a vacuum-separated HfO2 (211) slab containing 5 cation planes and constructed from the antipolar orthorhombic structure (space group Pbca) (indexed using lattice parameters 10.0, 5.2 and 5.0 Å, applied biaxial strain of +1.5%, nothing adsorbed) was studied in PBEsol on r²SCAN+rVV10 geometries (remark: not checked against measurements), where its γ_surf (mean of both faces, relative to the equally strained crystal) equals 1.4 J m⁻², its ΔE vs. unstrained bulk m-phase (P21/c) equals 452.9 meV per cation, its E_bulk(parent crystal, same strain) − E_bulk(monoclinic P21/c, unstrained) equals 60.1 meV per cation and its magnitude of the vacuum-level step across the film equals 0.00 eV. An O atom (bonded to 1 In, 1 Ga and 2 Zn; 3.78 Å from the defect) at interstitial H (charge -1; as a hydroxyl; nearest metals Ga at 2.3 Å, Zn at 2.6 Å, Ga at 2.7 Å, Ga at 3.0 Å and In at 3.6 Å) in InGaZnO4 in a low-density amorphous state at 5.24 g/cm³ was studied in HSE06 on r²SCAN geometries (remark: such values missed their lab check; a learned potential made the glass; metals trap two of the electrons, and in HSE06 such forms are almost never as stable as charge +1), where its nuclear quadrupole coupling constant C_Q of ¹⁷O equals 3.11 MHz. Within RPBE//r²SCAN+rVV10, the etch step (*O)3Si(OH) + HF(g) + H2O(g) → (*O)2SiF(OH) + *OH + H2O(g) (HF breaking the Si-O back bond, with H2O as the proton's relay) on α-cristobalite SiO2(101) with a single-silanol density of 4.9 × 10^14 cm⁻² (1.63 nm² surface cell) (remark: r2SCAN+rVV10 missed its lab check on barriers; a better way to the gas may need less) is found to have a highest overall barrier between any state and a later state, with the desorption step counted of 1.40 eV. An ordered monolayer of the carboxylic acid C12H24O2 (R-COOH → RCOO* + H*, R = undecyl, H* on a surface anion) on clean α-Al2O3(0001) surface was studied in BEEF-vdW on rev-vdW-DF2 geometries (remark: not checked against measurements; a small difference, which magnifies errors), where its reaction energy ΔEr per molecule inserted into the monolayer (from 2.56 to 3.41 molecules/nm², negative if downhill) equals -3.5 eV and its reaction energy ΔEr per molecule inserted into the monolayer (from 3.41 to 5.11 molecules/nm², negative if downhill) equals -1.7 eV. An O atom (neighbours In at 2.12 Å (which has 4 O), In at 2.14 Å (5 O), In at 2.29 Å (6 O), In at 2.36 Å (6 O); 2.42 Å from the defect) at an O vacancy holding two H (charge 0; as two H on metals; the missing O was bonded to 3 In; nearest metals In at 2.0 Å, In at 2.1 Å, In at 2.3 Å, In at 2.8 Å and In at 3.3 Å) in amorphous oxide of In and Zn in the atomic ratio 5:1 was studied in LAK on r²SCAN geometries (remark: such values missed their lab check; a learned potential made the glass), where its nuclear quadrupole coupling constant C_Q of ¹⁷O equals 1.92 MHz and its quadrupole asymmetry parameter η equals 0.54. Within transition-state theory on optB88-vdW//r²SCAN+rVV10, the reaction C4H11OSi* + H2 → SiMe3(OMe) + H* at a full inhibitor layer of methoxytrimethylsilane (bound by SiMe3(OMe) → SiC4H11O* + ½ H2; 2.6 per nm²) on bare Mo(110) (1.54 nm² cell, gas at 10 Pa) (remark: r2SCAN+rVV10 missed its lab check on layers' densities and losses; a barrierless path may exist; a higher saddle may lie on the way; a lower path may exist; the adsorbed molecule has a nearly broken bond; the saddle covers only part of the step) is found to have an Arrhenius activation energy for reaction from the adsorbed state (250 °C) of 0.55 eV and a lg(k/s⁻¹) for the reaction starting from the adsorbed state, 250 °C of 6.4. interstitial O at the coincidence interface of tetragonal MoSi2(110) with β-Si3N4(0001) (0.53 nm² of interface per solute atom, surface cell ratio 3:1, relative rotation 29.9°, residual Si3N4 strain 3.1% / 2.8%) was studied in PBEsol (remark: not checked against measurements; an idealized interface, with no sites tried inside the Si3N4), where its segregation energy for the energetically preferred site, interstitial solute in bulk MoSi2 as reference (negative = stable segregation) equals -3.61 eV. The reaction O-H* + HfCp2Me2 → O-Hf(C5H5)Me2* + CpH (HfCp2Me2 = bis(cyclopentadienyl)dimethylhafnium) on amorphous WO3 slab with a surface OH density of 4.1 per nm², modeling the native oxide on tungsten (1.46 nm² supercell) was studied in HSE06-D3(BJ)//r²SCAN+rVV10 (remark: not checked against measurements; one patch of a glass that a learned potential made), where its ΔEr for non-interacting reactants going to non-interacting products equals -0.84 eV. The reaction HfI4 → HfI3* + I* on bare Ru(0001) (1.01 nm² cell) was studied in RPBE//r²SCAN+rVV10 (remark: r2SCAN+rVV10 missed its lab check on barriers; other bonds change too), where its activation energy Ea referenced to the adsorbed state equals -0.01 eV and its transition-state level, with the zero of energy at the separated reactants equals -2.23 eV. A gain peak (mostly the antisymmetric deformation of CH3 bonded to C) in the infrared difference spectrum (after less before, reacting groups only, field normal to the surface, 20 cm-1 line width) of the step Hf(NEtMe)4 → Hf(NEtMe)3* + NEtMe* on bare (0001) surface of β-Si3N4 (cell area 1.5 nm²) was studied in r²SCAN+rVV10 (remark: not checked against measurements; the product may have lower forms), where its increase in IIR per cell, reported as one line of the same peak amplitude equals 26 km/mol. Within CCSD(T)-corrected RPA+rSE//r²SCAN+rVV10, Si(100)-(2×1) with one Cl on each dimer atom and adsorbed SiH2Cl2 (non-dissociative adsorption, θ = 0.85 nm⁻²) (remark: not checked against measurements) is found to have an adsorption energy, defined as E(adsorbate/surface) − E(surface) − E(free adsorbate) of -0.24 eV. Within RPBE + transition-state theory with r²SCAN vibrations, IrSi in Pnma (Ir-rich by 0.2 at.%) (remark: the same calculation in r2SCAN missed its lab check on diffusion in compounds; the perfect crystal would probably distort at 0 K; a lower path may exist; the crystal distorts easily, so it may depend on the cell; may not be converged with the cell's size) is found to have an activation energy for net-transport (non-tracer) diffusion of whole formula units along the c axis at 300 °C of 2.27 eV, a lg(D∥c/(cm²/s)) for net, non-tracer transport of complete formula units, T = 100 °C of -36.2, a lg(D∥c/(cm²/s)) for net, non-tracer transport of complete formula units, T = 300 °C of -25.5 and a lg(D∥c/(cm²/s)) for net, non-tracer transport of complete formula units, T = 400 °C of -22.5. A Ga atom (bonded to 4 O at 1.83 to 1.87 Å) in amorphous phase of In-Ga-Zn-O with 1:1:4 cation stoichiometry (defect-free, melt-quenched sample 3) was studied in r²SCAN with semicore states (remark: such values missed their lab check; a learned potential made the glass), where its quadrupole interaction constant C_Q of the ⁷¹Ga nucleus equals -10.3 MHz. The band of the bend of NH bonded to Al and Hf (the lower in wavenumber of 2 such; one mode per cell) at the reacting site after the step N-H* + HfCl4 → N-HfCl3* + HCl on NH2/H-terminated AlN(10-10) (one NH2 on each surface Al, one H on each surface N) (cell area 0.9 nm²) was studied in PBEsol (remark: the product may have lower forms), where its ω_harm equals 805 cm^-1. Within r2SCAN, an ordered substitutional alloy with Sc occupying 1/8 of the Ga sites in GaAs in F-43m (Ga7ScAs8 (F-43m), uncharged cell, stretched in the [111] direction with all other strains free to relax) is found to have a relative change in volume ΔV/V0 under 1% tensile strain of 0.5 %, a relative change in volume ΔV/V0 under 2.5% tensile strain of 1.4 %, a relative change in volume ΔV/V0 under 5% tensile strain of 2.8 %, a relative change in volume ΔV/V0 under 7.5% tensile strain of 4.3 %, a relative change in volume ΔV/V0 under 10% tensile strain of 6.0 % and a relative change in volume ΔV/V0 under 12.5% tensile strain of 7.8 %. Within harmonic transition-state theory on optB88-vdW//rev-vdW-DF2, the reaction AlH3* → AlH2* + H* on Al-terminated γ-TiAl(110) (remark: the same calculation in rev-vdW-DF2 missed its lab check on barriers) is found to have a 200 °C forward rate constant, log10(k/s⁻¹) of 12.4, a 300 °C forward rate constant, log10(k/s⁻¹) of 12.4, a 400 °C forward rate constant, log10(k/s⁻¹) of 12.5, a log10 of the site-normalized backward rate constant in s⁻¹ at unit coverages, 300 °C of 9.0 and a log10 of the reaction probability per gas-surface collision at 300 °C of 0.0. an isolated neutral Ne–Os atom pair (lowest electronic state found, head-on collision, vs. center-of-mass energy) was studied in scalar-relativistic PBE0 (remark: not checked against measurements; lacks spin-orbit coupling, which matters here), where its r_min(E = 1 eV) equals 2.098 Å, its r_min(E = 3 eV) equals 1.787 Å, its r_min(E = 10 eV) equals 1.474 Å, its r_min(E = 30 eV) equals 1.218 Å and its r_min(E = 100 eV) equals 0.954 Å. Within harmonic transition-state theory on RPBE//rev-vdW-DF2, H2O* dissociation to OH* and H* on the Mo/N termination of β-Mo2N(001) is found to have a 200 °C forward rate constant, log10(k/s⁻¹) of 7.6, a 300 °C forward rate constant, log10(k/s⁻¹) of 8.4, a 400 °C forward rate constant, log10(k/s⁻¹) of 9.1, a log10 of the site-normalized backward rate constant in s⁻¹ at unit coverages, 300 °C of 3.8 and a log10 of the reaction probability per gas-surface collision at 300 °C of -4.3. CsCl-type OsAl(110) roughened by a half-monolayer strip of its own atoms between two straight steps (steps about 12.7 Å apart, 76 Å² surface cell) was studied in LAK + Boltzmann transport (remark: the same calculation in r2SCAN missed its lab check on pure metals; the bare face reconstructs in a wider cell), where its 1 − p, with p the Fuchs specularity parameter (0 for specular reflection) equals 0.681, its surface-scattering contribution to the resistivity–thickness product per surface, thick-film limit, averaged over current directions equals 7.54 μΩ cm nm, its surface-induced resistivity increment times thickness, Δρs·d, per surface (thick film, step-parallel transport along [001]) equals 1.69 μΩ cm nm and its Δρ·d per surface (thick-film limit, current along [1-10], across the steps) equals 13.38 μΩ cm nm. S trapped at a vacancy of Ni in NiAl in Pm-3m (S next to 8 Al and 6 Ni, including the vacancy's formation, S taken from H2S with release of H2, removed Ni referred to the pure element) was studied in RPBE on rescaled r²SCAN geometries (remark: not checked against measurements), where its E_sol (no ZPE) equals 2.80 eV and its solution energy including r2SCAN zero-point energy equals 2.70 eV. Within RPBE//r²SCAN+rVV10, the etch step CHF3(g) → CHF2 (near the surface, with no covalent bond to it) + F (on 1 Ni) (CHF3 breaking its C-F bond) on bare NiO(100) (1.38 nm² cell) (remark: not checked against measurements; its electronic state is in doubt; no Hubbard U) is found to have an activation energy Ea, referenced to the adsorbed state of 2.05 eV, a relative energy of the transition state, with the separated reactants as zero of 2.33 eV, an Eb,rev of 0.17 eV and an overall activation energy, taken as the largest climb from any state to a later one of 2.33 eV. Within HSE06 on r²SCAN+rVV10 geometries, zincblende Al0.67Sc0.33N with 16.7% B cation substitution (zero stress, one Al24Sc16B8N48 special quasirandom structure (SQS)) (remark: this method missed its lab check) is found to have a theoretical band gap (counting any defect levels) of 2.7 eV. the Σ9 (221)[1-10] symmetric tilt grain boundary in rock-salt TiN was studied in r2SCAN, where its maximum interstitial hole radius (hole center to nearest nucleus) equals 1.98 Å. the SiF2N(CH3)2–MoSi2(110) adsorption system (tetragonal substrate, molybdenum/silicon surface termination) was studied in rev-vdW-DF2, where its nearest surface Si distance from adsorbate N equals 2.03 Å, its nearest surface Mo distance from adsorbate Si equals 2.47 Å, its d_min(Si_ads-Si_surf) equals 2.83 Å, its C-N bond length of the adsorbed species equals 1.48 Å, its N-Si bond length of the adsorbed species equals 1.91 Å and its Si-F bond length of the adsorbed species equals 1.63 Å.